DFT results

A (10-10) slab of Al3In2RhY3 (P-62m) (12.3 Å film) was studied in DFT-PBEsol, where its work function equals 3.53 eV.
A sheet of Ga2S2Te (R-3m) (2 layers) was studied in r2SCAN+D3(BJ), where its work function equals 5.42 eV.